Simulation summary

* cesium lithium iodide CsLiI2 (No. 129), (001) slab, slab thickness = 10.5 Å: rev-vdW-DF2 electron affinity 1.84 eV
* ceria (CeO2) (No. 225), (111) slab, slab thickness = 12.5 Å: r2SCAN-L electron affinity 4.35 eV [observed: CeO2 (Fm-3m): electron affinity = 4 eV (from conduction band minimum versus vacuum)]
* Sr3SeTe2 (Immm), (001) surface, 13.8 Å film: HSEsol electron affinity 2.64 eV
* Cu2HfS3 (P21/m), (100) surface, 18.1 Å film: DFT-HSE06 electron affinity 4.06 eV
* tetragonal TlS (No. 140), (101) slab, slab thickness = 5.1 Å: SCAN electron affinity 3.55 eV
* cadmium zinc oxide CdZnO2 (No. 36), (010) slab, slab thickness = 12.6 Å: HSE12 electron affinity 4.61 eV
* KAsF6 (No. 12), (010) slab, slab thickness = 11.5 Å: HISS electron affinity 2.63 eV
* Cd5STe4 (Imm2), (100) surface, 9.0 Å film: DFT-HSE06 electron affinity 3.67 eV